DFT results

PBEsol on HSE06 geometries run on α-aluminum oxide, yttrium–silicon complex (Y_Al–Si_Al), charge 0, spin 1/2, about C3 symmetry, nucleus: Al with 6 O at 1.79 to 2.00 Å, 3.76 Å from the atom with the most spin, mean of 3 alike (remark: this charge is never the stable one; the isotropic part lacks core polarization) finished: isotropic ²⁷Al hyperfine coupling a = 14.2 MHz, axial ²⁷Al hyperfine coupling b (A∥ = a + 2b) = 0.93 MHz
PBEsol on HSE06 geometries run on AlN (aluminum nitride), antimony replacing nitrogen, charge -1, spin 1/2, about Cs symmetry, nucleus: Al with 4 N at 1.86 to 1.90 Å, 4.92 Å from the atom with the most spin, mean of 2 alike (remark: the isotropic part lacks core polarization) finished: isotropic ²⁷Al hyperfine coupling a = 48.9 MHz, axial ²⁷Al hyperfine coupling b (A∥ = a + 2b) = 1.15 MHz